When the gas-phase dissociative ionization e⁻ + MgCp(SiH3) → MgCp⁺ + SiH3 + 2 e⁻ is calculated with PBE0-D3(BJ)//ωB97X-D3(BJ) (remark: not checked against measurements), the thermodynamic threshold energy at 0 K is 9.17 eV.

We ran HSE06 ΔSCF on r2SCAN geometries on a Zn atom (with a share of the trapped electrons; neighbours O at 1.97, 2.03 and 2.08 Å; nearest metal Zn at 2.42 Å; 1.64 Å from the defect) at an O vacancy with one H 2.4 Å away (charge -1; as H on metal; the missing O was bonded to 1 In, 1 Ga and 2 Zn; the metals nearest to the vacant site are Zn at 1.5 Å, Zn at 1.6 Å, In at 2.0 Å, Ga at 3.0 Å and Ga at 3.6 Å) in amorphous InGaZnO_x (In/Ga/Zn molar ratio 1/1/2) (remark: not checked against measurements; a learned potential made the glass; it may ionize in a larger cell; metals trap two of the electrons, and in HSE06 such forms are almost never as stable as charge +1; includes a lasting rearrangement of the glass; without the cell's charged background, about 0.2 eV higher per unit of positive charge) and found that its Zn 2p core-level shift (CLS) from the mean Zn binding energy in the pristine film is -0.41 eV.

We ran binary-encounter-Bethe (BEB) theory on G0W0 levels//ωB97X-D3(BJ) on gaseous InH3(SMe2) (name: (dimethyl sulfide)trihydridoindium) (remark: not checked against measurements) and found that its k_ion (Maxwellian electrons, kBT = 2 eV) is 5.4e-16 m³/s, its k_ion (Maxwellian electrons, kBT = 3 eV) is 4e-15 m³/s, its k_ion (Maxwellian electrons, kBT = 5 eV) is 2.4e-14 m³/s and its k_ion (Maxwellian electrons, kBT = 10 eV) is 1.2e-13 m³/s.

When a surface Co atom (bonded to H and 9 Co; level with the adsorbate-free surface's top heavy atom; one of 3 alike) beside reacted AlHMe2 (split into CH3Al (on Co), H (on Co) and CH3 (on Co)) on bare (0001)-oriented cobalt surface (1.19 nm⁻² coverage) is calculated with r2SCAN+rVV10 (remark: other products may be lower), the r(Co-H) is 1.74 Å, the shortest Co–Co bond length is 2.41 Å and the max. Co-Co bond distance is 2.49 Å.

We ran optB86b-vdW on a bilayer of α-In₂Se₃-type Al₂Se₃ (fourfold side down) on α-In₂Se₃-type Al₂Se₃ (fourfold side up) sliding from AcBbA BcCaB to AcBbA CaAbC stacking (stacking listed bottom to top, anions in uppercase) (remark: not checked against measurements) and found that its lattice constant (fixed at the monolayer value) is 3.761 Å, its change in electrostatic potential difference across the slab (vacuum above minus vacuum below) is -8.4 mV, its switchable P_2D (half the absolute change in vertical dipole per area) is 0.037 pC/m, its 2D elastic stiffness constant C11 of the monolayer is 99.7 N/m and its 2D elastic stiffness constant C12 of the monolayer is 30.5 N/m.

When a Zn atom (neighbours O at 1.94, 1.94 and 2.06 Å; H at 1.58 Å; nearest metal Zn at 2.87 Å; 1.58 Å from the defect) at interstitial H (charge -1; as H on metal; nearest metals Zn at 1.6 Å, In at 2.0 Å, Zn at 2.7 Å, Zn at 2.8 Å and Zn at 3.1 Å) in amorphous InGaZnO_x (In/Ga/Zn molar ratio 4/2/3) is calculated with LAK ΔSCF on r2SCAN geometries (remark: not checked against measurements; a learned potential made the glass; usually not the lowest form at this charge; includes a lasting rearrangement of the glass; without the cell's charged background, about 0.2 eV higher per unit of positive charge), the Zn 2p core-level shift (CLS) from the mean Zn binding energy in the pristine film is 0.07 eV.

When a substitutional cadmium impurity at the silicon site in nickel disilicide (Fm-3m) (chemical potentials bounded by the elemental phases or spontaneous vacancy formation, competing compounds not considered) is calculated with r2SCAN meta-GGA (remark: not checked against measurements), the dissolution energy of Cd from bulk Cd (Ni-rich) is 0.43 eV and the dissolution energy of Cd from bulk Cd (Si-rich) is 0.60 eV.

We ran B3LYP-D4/C-PCM with no outer waters on [Zn(C₁₀H₁₂N₂O₈)(OH)]³⁻(aq) (distorted octahedral, singlet, ligand bound by 2 amine N and 3 carboxyl O; ligand, in any protonation state: ethylenediaminetetraacetate) and found that its distance from the most positive H to its bonded O atom is 0.967 Å, its zero-point vibrational energy is 651.1 kJ/mol and its Zn coordination number is 6.

We ran r2SCAN on HSE06 geometries on a carbon–lanthanum defect pair (C_O–La_Al) in corundum (alumina) (charge +1, spin 1/2, about C1 symmetry, nucleus: La with 9 O at 2.16 to 2.99 Å and 1 C at 2.38 Å, part of the defect, 2.38 Å from the atom with the most spin) (remark: this charge is never the stable one) and found that its Voronoi spin population of the atom is 0.013 electrons.

We ran PBEsol on r2SCAN geometries on Pt on Rh's site in RhSi (Pnma) (rich limits set by the pure elements or spontaneous vacancies, ignoring other compounds) (remark: not checked against measurements) and found that its dissolution energy of Pt from bulk Pt (Rh-rich) is 0.21 eV and its dissolution energy of Pt from bulk Pt (Si-rich) is -1.56 eV.

We ran ωB97M-V//ωB97X-D3(BJ) on an intermediate of the gas-phase ligand exchange Sc(Me-amd)3 + BH3 → ScH(Me-amd)2 + BH2N(C(CH3)(NCH3))(CH3) (singlet, with both the old and the new bonds; Me-amd: N,N'-dimethylacetamidinate) (remark: not checked against measurements) and found that its enthalpy relative to the separated reactants at 298 K is -190.7 kJ/mol.

When the reaction Rh(EtCp)(chd)* → Rh(EtCp)* + chd* on Rh(111) precovered with 7.6 O per nm² (1.57 nm² cell, chd: 1,3-cyclohexadiene) is calculated with harmonic transition-state theory on RPBE//rev-vdW-DF2 (remark: the layer rearranges into a lower form than its reference; includes a transfer of charge that depends on the cell, and is probably overstated; the layer has a lower arrangement that the search missed; counts from the reactant's rearranged layer; the top may be too high, as its layer is in a higher form than the reactant's; the search may have missed a lower arrangement of the layer; DFT didn't follow the whole path; may be too fast, as any rise to the separated fragments isn't counted), the 200 °C forward rate constant, log10(k/s⁻¹) is -5.4, the 300 °C forward rate constant, log10(k/s⁻¹) is -2.4 and the 400 °C forward rate constant, log10(k/s⁻¹) is -0.2.